First-principles data

formula  case  theory  remark  total intrinsic atomic orbital (IAO) charge on the outer waters [e]
[Co(C3H6NO2)(H2O)4]⁺ dissolved in water  octahedral, quartet, ligand bound by 1 amine N and 1 carboxyl O; ligand, in any protonation state: L-alaninate  ωB97M-V/SMD//B3LYP-D4 with 12 explicit outer waters  -  0.25
[Cr(HO2)(H2O)5]2+ cation in aqueous media  octahedral, quartet, ligand bound by 1 O, protonated at O; ligand, in any protonation state: peroxide  ωB97M-V/SMD//B3LYP-D4 with 12 explicit outer waters  -  0.78
[Ni(H2PO2)(H2O)5]⁺ dissolved in water  octahedral, triplet, ligand bound by 1 O; ligand, in any protonation state: hypophosphite  ωB97M-V/SMD//B3LYP-D4 with 12 explicit outer waters  -  0.20
aqueous [In(SO4)(H2O)5]⁺  octahedral, singlet, ligand bound by 1 sulfuryl O; ligand, in any protonation state: sulfate  ωB97M-V/SMD//B3LYP-D4 with 12 explicit outer waters  -  0.55
[Zn(NO3)(H2O)5]⁺ dissolved in water  octahedral, singlet, ligand bound by 1 O; ligand, in any protonation state: nitrate  ωB97M-V/SMD//B3LYP-D4 with 12 explicit outer waters  -  0.37
aqueous [NiF2(H2O)4]⁺  octahedral, doublet  ωB97M-V/SMD//B3LYP-D4 with 12 explicit outer waters  -  0.53
aqueous [BiCl2(H2O)6]⁺  dodecahedral, singlet  ωB97M-V/SMD//B3LYP-D4 with 12 explicit outer waters  -  0.39
[Ru(NH3)2(H2O)4]2+ cation in aqueous media  octahedral structure, 2S + 1 = 1  ωB97M-V/SMD//B3LYP-D4 with 12 explicit outer waters  -  0.46
[Au(C6H5N3)(H2O)]⁺ dissolved in water  linear, singlet, ligand bound by 1 ring N, protonated at ring N; ligand, in any protonation state: benzotriazole  ωB97M-V/SMD//B3LYP-D4 with 12 explicit outer waters  -  0.26
aqueous [Cu(C2H4NO2)2]⁻  T-shaped, singlet, ligand bound by 2 amine N and 1 carboxyl O; ligand, in any protonation state: glycinate  ωB97M-V/SMD//B3LYP-D4 with 12 explicit outer waters  -  -0.49
[Bi(C3H4N2)(OH)(H2O)5]2+ cation in aqueous media  pentagonal bipyramidal, singlet, ligand bound by 1 ring N, protonated at ring N; ligand, in any protonation state: imidazole  ωB97M-V/SMD//B3LYP-D4 with 12 explicit outer waters  -  0.34
aqueous [Pb(NH3)5]²⁺  roughly square pyramidal, singlet  ωB97M-V/SMD//B3LYP-D4 with 12 explicit outer waters  -  0.15
aqueous [MoOCl(OH)3(H2O)]⁻  octahedral, doublet  ωB97M-V/SMD//B3LYP-D4 with 12 explicit outer waters  -  -0.21
[Al(H3SiO4)2(H2O)4]⁺ dissolved in water  octahedral, singlet, ligand bound by 2 O, protonated at O ×6; ligand, in any protonation state: silicate  ωB97M-V/SMD//B3LYP-D4 with 12 explicit outer waters  -  0.44
aqueous species CuF2(OH)(H2O)2⁻  square pyramidal, doublet  ωB97M-V/SMD//B3LYP-D4 with 12 explicit outer waters  -  -0.27
[Zn(H3SiO4)(OH)(H2O)4](aq)  octahedral, singlet, ligand bound by 1 O, protonated at O ×3; ligand, in any protonation state: silicate  ωB97M-V/SMD//B3LYP-D4 with 12 explicit outer waters  -  0.02
aqueous [RuF2(OH)3(H2O)]²⁻  octahedral, doublet  ωB97M-V/SMD//B3LYP-D4 with 12 explicit outer waters  -  -0.72
aqueous species RuOF4(OH)⁻  octahedral structure, 2S + 1 = 1  ωB97M-V/SMD//B3LYP-D4 with 12 explicit outer waters  a closed shell was kept, though an open one is lower  -0.03
[WO2(C3H2O4)(OH)2]²⁻(aq)  octahedral, singlet, ligand bound by 2 carboxyl O; ligand, in any protonation state: malonate  ωB97M-V/SMD//B3LYP-D4 with 12 explicit outer waters  -  -0.34
[Ru(SO4)(H2O)5](aq)  octahedral, singlet, ligand bound by 1 sulfuryl O; ligand, in any protonation state: sulfate  ωB97M-V/SMD//B3LYP-D4 with 12 explicit outer waters  -  0.15
[Ru(C2H7O7P2)(H2O)5]2+ cation in aqueous media  octahedral, doublet, ligand bound by 1 phosphoryl O, protonated at alcohol O and phosphoryl O ×3; ligand, in any protonation state: 1-hydroxyethane-1,1-diphosphonate  ωB97M-V/SMD//B3LYP-D4 with 12 explicit outer waters  -  0.88
aqueous [Fe(C5H9NO2)(OH)(H2O)4]²⁺  octahedral, sextet, ligand bound by 1 carboxyl O, protonated at amine N; ligand, in any protonation state: L-prolinate  ωB97M-V/SMD//B3LYP-D4 with 12 explicit outer waters  -  0.44
[AlCl(H2O)5]2+ cation in aqueous media  octahedral structure, 2S + 1 = 1  ωB97M-V/SMD//B3LYP-D4 with 12 explicit outer waters  -  0.88
[MoCl3(OH)(H2O)2](aq)  octahedral, spin multiplicity 3  ωB97M-V/SMD//B3LYP-D4 with 12 explicit outer waters  -  0.35
[VO3Cl]²⁻(aq)  singlet, tetrahedral structure  ωB97M-V/SMD//B3LYP-D4 with 12 explicit outer waters  -  -0.46
[WOF3(OH)(H2O)](aq)  octahedral structure, 2S + 1 = 1  ωB97M-V/SMD//B3LYP-D4 with 12 explicit outer waters  -  0.31
[Ru(C2H6NO)(H2O)4]2+ cation in aqueous media  octahedral, doublet, ligand bound by 1 alcohol O and 1 amine N; ligand, in any protonation state: ethanolamine  ωB97M-V/SMD//B3LYP-D4 with 12 explicit outer waters  -  0.58
[Ga(N2H5)(OH)(H2O)4]3+ in water  octahedral, singlet, ligand bound by 1 amine N, protonated at amine N; ligand, in any protonation state: hydrazine  ωB97M-V/SMD//B3LYP-D4 with 12 explicit outer waters  -  0.73
[RuF5(OH)]²⁻(aq)  octahedral, spin multiplicity 3  ωB97M-V/SMD//B3LYP-D4 with 12 explicit outer waters  -  -0.41
aqueous species AgCl2⁻  linear, S = 0  ωB97M-V/SMD//B3LYP-D4 with 12 explicit outer waters  -  -0.23
[Bi(C6H5O7)(H2O)4](aq)  capped trigonal prismatic, singlet, ligand bound by 1 alcohol O and 2 carboxyl O, protonated at carboxyl O; ligand, in any protonation state: citrate  ωB97M-V/SMD//B3LYP-D4 with 12 explicit outer waters  -  0.07
[Sr(SO4)(H2O)7](aq)  capped square antiprismatic, singlet, ligand bound by 2 sulfuryl O; ligand, in any protonation state: sulfate  ωB97M-V/SMD//B3LYP-D4 with 12 explicit outer waters  -  -0.13